Simulation summary

## amorphous oxide with a metal composition of In:Ga:Zn = 1:4:1, Ga atom (neighbours O at 1.82, 1.87 and 1.94 Å; H at 1.56 Å; nearest metal Zn at 3.02 Å; 1.56 Å from the defect) at an O vacancy holding two H (charge +2; as one H on metal and a hydroxyl; the missing O was bonded to 3 Ga; nearest metals Ga at 1.8 Å, Ga at 2.4 Å, Ga at 2.8 Å, Ga at 2.9 Å and Ga at 3.1 Å)
HSE06 ΔSCF on r2SCAN geometries results
remark: not checked against measurements; a learned potential made the glass; without the cell's charged background, about 0.2 eV higher per unit of positive charge
Ga 2p binding energy relative to the average for gallium in the defect-free film: -0.01 eV

## amorphous In-Ga oxide (In:Ga = 1:1), Ga atom (neighbours O at 1.82, 1.89 and 1.93 Å; H at 1.56 Å; nearest metal Ga at 2.88 Å; 1.56 Å from the defect) at an O vacancy holding one H (charge +1; as H on metal; the missing O was bonded to 2 In and 2 Ga; nearest metals In at 2.2 Å, Ga at 2.4 Å, Ga at 2.4 Å, In at 2.8 Å and Ga at 3.4 Å)
r2SCAN ΔSCF results
remark: not checked against measurements; a learned potential made the glass; without the cell's charged background, about 0.2 eV higher per unit of positive charge
Ga 2p binding energy relative to the average for gallium in the defect-free film: -0.14 eV

## Ga-Zn-O in the amorphous phase (Ga:Zn at. ratio 2:1), Ga atom (with a share of the trapped electrons; neighbours O at 1.87, 1.87 and 1.98 Å; nearest metal Ga at 2.60 Å; 1.51 Å from the defect) at an O vacancy (charge 0; the missing O was bonded to 2 Ga and 1 Zn; nearest metals Ga at 1.5 Å, Ga at 1.7 Å, Zn at 2.2 Å, Ga at 3.2 Å and Ga at 3.3 Å)
HSE06 ΔSCF on r2SCAN geometries results
remark: not checked against measurements; a learned potential made the glass
Ga 2p binding energy relative to the average for gallium in the defect-free film: -0.37 eV

## InGaZnO₄ (amorphous, quench rate = 270 K/ps), Ga atom (neighbours O at 1.88, 1.88, 1.93, 1.99 and 2.02 Å; nearest metal Ga at 2.86 Å), sample 4, generated by quenching, no defect introduced
HSE06 ΔSCF on r2SCAN geometries results
remark: not checked against measurements; a learned potential made the glass
Ga 2p binding energy relative to the average for gallium in the defect-free film: 0.25 eV

## wurtzite gallium(III) nitride, arsenic–hydrogen defect pair (As_N–Hᵢ), charge +1, atom: Ga with 2 N at 1.85 Å, 1 H at 1.89 Å and 1 As at 2.27 Å, 1.9 Å from the defect
PBEsol ΔSCF on r2SCAN geometries results
remark: such values missed their lab check, which had only other elements
Ga 2p binding energy shift with respect to the pristine bulk: 1.12 eV

## amorphous Ga2O3, Ga atom (with a share of the trapped electrons; neighbours O at 1.84, 1.89 and 1.94 Å; nearest metal Ga at 2.46 Å; 1.8 Å from the defect) at an O vacancy holding one H (charge -1; as H on metal; the missing O was bonded to 3 Ga; nearest metals Ga at 1.3 Å, Ga at 1.8 Å, Ga at 2.5 Å, Ga at 3.0 Å and Ga at 3.1 Å)
LAK ΔSCF on r2SCAN geometries results
remark: not checked against measurements; a learned potential made the glass; metals trap two of the electrons, and in HSE06 such forms are almost never as stable as charge +1; without the cell's charged background, about 0.2 eV higher per unit of positive charge
Ga 2p binding energy relative to the average for gallium in the defect-free film: -0.43 eV

## amorphous oxide with a metal composition of In:Ga:Zn = 1:3:2, Ga atom (with a share of the trapped electrons; neighbours O at 1.85, 1.89 and 1.97 Å; nearest metal In at 2.64 Å; 1.71 Å from the defect) at an O vacancy (charge 0; the missing O was bonded to 3 In and 1 Ga; nearest metals Ga at 1.7 Å, In at 2.2 Å, In at 2.5 Å, In at 2.6 Å and Zn at 3.1 Å)
HSE06 ΔSCF on r2SCAN geometries results
remark: not checked against measurements; a learned potential made the glass
Ga 2p binding energy relative to the average for gallium in the defect-free film: -0.83 eV

## amorphous In-Ga-Zn oxide (In:Ga:Zn = 2:1:1), Ga atom (with a share of the trapped electrons; neighbours O at 1.88, 1.89 and 1.99 Å; nearest metal In at 2.80 Å; 1.66 Å from the defect) at an O vacancy (charge 0; the missing O was bonded to 2 In, 1 Ga and 1 Zn; nearest metals Ga at 1.7 Å, In at 2.0 Å, In at 2.2 Å, Zn at 2.2 Å and Zn at 3.1 Å)
HSE06 ΔSCF on r2SCAN geometries results
remark: not checked against measurements; a learned potential made the glass; it may ionize in a larger cell
Ga 2p binding energy relative to the average for gallium in the defect-free film: -0.37 eV

## amorphous oxide with a metal composition of In:Ga:Zn = 3:1:1, Ga atom (neighbours O at 1.86, 1.90, 1.97 and 2.03 Å; H at 1.67 Å; nearest metal Zn at 2.94 Å; 1.67 Å from the defect) at an O vacancy holding two H (charge +2; as one H on metal and a hydroxyl; the missing O was bonded to 3 In and 1 Ga; nearest metals Ga at 1.7 Å, In at 2.3 Å, In at 2.6 Å, In at 2.9 Å and In at 3.3 Å)
r2SCAN ΔSCF results
remark: not checked against measurements; a learned potential made the glass; without the cell's charged background, about 0.2 eV higher per unit of positive charge
Ga 2p binding energy relative to the average for gallium in the defect-free film: 0.15 eV

## amorphous oxide with a metal composition of In:Ga:Zn = 4:2:3, Ga atom (neighbours O at 1.84, 1.86 and 1.88 Å; H at 1.72 and 1.91 Å; nearest metal In at 3.02 Å; 1.72 Å from the defect) at an O vacancy holding two H (charge 0; as two H on metals; the missing O was bonded to 2 In and 2 Ga; nearest metals Ga at 1.7 Å, Ga at 2.2 Å, In at 2.4 Å, In at 2.4 Å and Zn at 3.6 Å)
HSE06 ΔSCF on r2SCAN geometries results
remark: not checked against measurements; a learned potential made the glass
Ga 2p binding energy relative to the average for gallium in the defect-free film: 0.21 eV

## amorphous oxide with a metal composition of In:Ga:Zn = 1:1:4, Ga atom (with a share of the trapped electrons; neighbours O at 1.86, 1.89 and 1.90 Å; nearest metal Zn at 2.66 Å; 1.41 Å from the defect) at an O vacancy (charge 0; the missing O was bonded to 2 Ga and 1 Zn; nearest metals Ga at 1.4 Å, Ga at 1.6 Å, Zn at 1.7 Å, Ga at 3.1 Å and Ga at 3.5 Å)
r2SCAN ΔSCF results
remark: not checked against measurements; a learned potential made the glass
Ga 2p binding energy relative to the average for gallium in the defect-free film: -0.30 eV

## Ga-Zn-O in the amorphous phase (Ga:Zn at. ratio 1:5), Ga atom (neighbours O at 1.82, 1.83 and 1.86 Å; H at 1.62 Å; nearest metal Zn at 3.09 Å; 1.39 Å from the defect) at an O vacancy holding two H (charge +2; as one H on metal and a hydroxyl; the missing O was bonded to 2 Ga and 1 Zn; nearest metals Ga at 1.4 Å, Zn at 1.9 Å, Ga at 2.3 Å, Zn at 3.6 Å and Zn at 3.6 Å)
HSE06 ΔSCF on r2SCAN geometries results
remark: not checked against measurements; a learned potential made the glass; includes a lasting rearrangement of the glass; without the cell's charged background, about 0.2 eV higher per unit of positive charge
Ga 2p binding energy relative to the average for gallium in the defect-free film: 0.27 eV

## amorphous In-Ga oxide (In:Ga = 1:5), Ga atom (neighbours O at 1.84, 1.87, 1.89, 1.94 and 2.10 Å; nearest metal Ga at 2.84 Å), defect-free, quenched sample 1
r2SCAN ΔSCF results
remark: not checked against measurements; a learned potential made the glass
Ga 2p binding energy relative to the average for gallium in the defect-free film: -0.51 eV

## GaN(11̄00)–Si₃N₄ interface structure, Ga atom (bonded to 4 N at 1.93 to 1.99 Å; 1.7 Å into the GaN from the interface) in a stack
HSE06 ΔSCF results
remark: atoms' shifts narrowly missed their lab check; one small model of the interface
Ga 2p CLS vs. mean BE inside GaN: 0.19 eV

## bixbyite indium(III) oxide, carbon–gallium defect pair (C_O–Ga_In), charge +2, on the In site with 6 O at 2.13 to 2.23 Å, atom: Ga with 3 O at 1.87 to 1.89 Å and 1 C at 1.90 Å, part of the defect
HSE06 ΔSCF on r2SCAN geometries results
remark: such values missed their lab check, which had only other elements; less sure, as charge may have moved towards the hole
ΔE_B(Ga 2p) relative to Ga_In (q = 0): 0.60 eV

## amorphous oxide with a metal composition of In:Ga:Zn = 1:3:6, Ga atom (neighbours O at 1.78, 1.81, 1.87 and 1.92 Å; nearest metal Zn at 2.84 Å), sample 2, generated by quenching, no defect introduced
HSE06 ΔSCF on r2SCAN geometries results
remark: not checked against measurements; a learned potential made the glass
Ga 2p binding energy relative to the average for gallium in the defect-free film: 0.36 eV

## In-Ga-O in the amorphous phase (In:Ga at. ratio 2:1), Ga atom (with a share of the trapped electrons; neighbours O at 1.84, 1.91 and 1.95 Å; nearest metal In at 2.92 Å; 2.02 Å from the defect) at an O vacancy (charge 0; the missing O was bonded to 1 In and 2 Ga; nearest metals Ga at 2.0 Å, In at 2.1 Å, Ga at 2.3 Å, In at 2.4 Å and In at 3.2 Å)
LAK ΔSCF on r2SCAN geometries results
remark: not checked against measurements; a learned potential made the glass
Ga 2p binding energy relative to the average for gallium in the defect-free film: -0.31 eV

## m-zirconium dioxide, gallium–vacancy defect pair (Ga_Zr–V_O), charge -1, on the O site with 3 Zr at 2.05 to 2.16 Å, atom: Ga with 3 O at 1.95 to 2.38 Å, part of the defect
PBEsol ΔSCF on r2SCAN geometries results
remark: such values missed their lab check, which had only other elements
ΔE_B(Ga 2p) relative to Ga_Zr (q = -1): -0.23 eV

## amorphous oxide with a metal composition of In:Ga:Zn = 1:2:1, Ga atom (neighbours O at 1.86, 1.94, 1.97 and 2.14 Å; H at 1.61 Å; nearest metal Ga at 2.94 Å; 1.61 Å from the defect) at an O vacancy holding one H (charge +1; as H on metal; the missing O was bonded to 3 Ga; nearest metals Ga at 1.9 Å, Ga at 2.3 Å, Ga at 2.3 Å, Zn at 2.5 Å and Ga at 3.4 Å)
HSE06 ΔSCF on r2SCAN geometries results
remark: not checked against measurements; a learned potential made the glass; without the cell's charged background, about 0.2 eV higher per unit of positive charge
Ga 2p binding energy relative to the average for gallium in the defect-free film: -0.37 eV

## zinc-blende gallium(III) arsenide [F4̄3m], boron-for-gallium substitution (B_Ga), charge 0, atom: Ga with 4 As at 2.45 to 2.49 Å, 3.9 Å from the defect
HSE06 ΔSCF on r2SCAN geometries results
remark: such values missed their lab check, which had only other elements; one k-point can split like atoms by about 0.3 eV
Ga 2p binding energy shift with respect to the pristine bulk: 0.01 eV

## amorphous In-Ga oxide (In:Ga = 1:2), Ga atom (with a share of the trapped electrons; neighbours O at 1.84, 1.84 and 1.94 Å; nearest metal In at 2.70 Å; 3.44 Å from the defect) at interstitial H (charge -1; as a hydroxyl; nearest metals In at 2.6 Å, In at 2.8 Å, Ga at 2.9 Å, Ga at 3.0 Å and Ga at 3.4 Å)
LAK ΔSCF on r2SCAN geometries results
remark: not checked against measurements; a learned potential made the glass; metals trap two of the electrons, and in HSE06 such forms are almost never as stable as charge +1; without the cell's charged background, about 0.2 eV higher per unit of positive charge
Ga 2p binding energy relative to the average for gallium in the defect-free film: -0.51 eV

## Ga-Zn-O in the amorphous phase (Ga:Zn at. ratio 5:1), Ga atom (neighbours O at 1.86, 1.87 and 1.88 Å; H at 1.55 Å; nearest metal Ga at 2.81 Å; 1.55 Å from the defect) at an O vacancy holding one H (charge +1; as H on metal; the missing O was bonded to 3 Ga; nearest metals Ga at 2.0 Å, Ga at 2.4 Å, Ga at 2.5 Å, Ga at 3.1 Å and Zn at 3.5 Å)
LAK ΔSCF on r2SCAN geometries results
remark: not checked against measurements; a learned potential made the glass; without the cell's charged background, about 0.2 eV higher per unit of positive charge
Ga 2p binding energy relative to the average for gallium in the defect-free film: -0.13 eV

## α-quartz silicon dioxide, arsenic–gallium defect pair (As_Si–Ga_Si), charge 0, atom: Ga with 4 O at 1.79 to 1.89 Å, part of the defect
HSE06 ΔSCF on r2SCAN geometries results
remark: such values missed their lab check, which had only other elements
ΔE_B(Ga 2p) relative to Ga_Si (q = -1): 1.29 eV

## Ga-Zn-O in the amorphous phase (Ga:Zn at. ratio 1:1), Ga atom (with a share of the trapped electrons; neighbours O at 1.83, 1.87 and 1.96 Å; nearest metal Ga at 2.48 Å; 2.41 Å from the defect) at an O vacancy holding one H (charge -1; as H on metal; the missing O was bonded to 2 Ga and 1 Zn; nearest metals Ga at 1.9 Å, Zn at 1.9 Å, Ga at 2.4 Å, Zn at 3.2 Å and Ga at 3.3 Å)
HSE06 ΔSCF on r2SCAN geometries results
remark: not checked against measurements; a learned potential made the glass; metals trap two of the electrons, and in HSE06 such forms are almost never as stable as charge +1; without the cell's charged background, about 0.2 eV higher per unit of positive charge
Ga 2p binding energy relative to the average for gallium in the defect-free film: -0.69 eV

## GaN capped with SiO₂ on its polar surfaces, Ga atom (bonded to 3 N at 1.93 to 1.94 Å; 2.0 Å from the defect's centre; 5.9 Å into the GaN from the interface at the Ga face (0001) of GaN) at an N vacancy (charge +1; 5.9 Å into the GaN from the interface at the N face (000-1) of GaN) in a stack
r2SCAN ΔSCF on HSE06 geometries results
remark: atoms' shifts narrowly missed their lab check; one small model of the interface
ΔBE(Ga 2p) vs. the interior average of defect-free GaN: 0.59 eV

## epitaxial Al₀.₂₅Ga₀.₇₅N constrained to the in-plane lattice of its GaN(0001) substrate, Ga atom (bonded to 4 N at 1.95 to 1.96 Å; 3.4 Å from the defect's centre; 4.2 Å into the Al0.25Ga0.75N from the interface at the Ga face (0001) of GaN) at interstitial H (charge +1; 5.4 Å into the Al0.25Ga0.75N from the interface at the Ga face (0001) of GaN) in a stack
r2SCAN ΔSCF on HSE06 geometries results
remark: atoms' shifts narrowly missed their lab check; one small model of the interface; the alloy is an ordered stand-in; includes this model's interface dipole
ΔBE(Ga 2p) vs. the interior average of defect-free GaN: 0.46 eV

## 3C-gallium(III) phosphide, hydrogen interstitial (Hᵢ), charge +1, atom: Ga with 1 H at 1.89 Å and 3 P at 2.30 Å, 1.9 Å from the defect
HSE06 ΔSCF on r2SCAN geometries results
remark: such values missed their lab check, which had only other elements
Ga 2p binding energy shift with respect to the pristine bulk: 1.00 eV